amorphous multicomponent oxide with In, Ga and Zn cations in a mole ratio of 2:1:3, 11 O atoms (those within 4 Å of the defect) at an O vacancy (charge +2; the missing O was bonded to 2 In and 2 Zn; nearest metals Zn at 1.8 Å, In at 2.6 Å, Zn at 2.6 Å, In at 2.7 Å and In at 3.4 Å); r²SCAN (remark: not checked against measurements; a learned potential made the glass; includes a lasting rearrangement of the glass; without the cell's charged background, about 0.2 eV higher per unit of positive charge); average initial-state O 1s core-level binding energy shift relative to the same atoms in the defect-free structure: -0.25 eV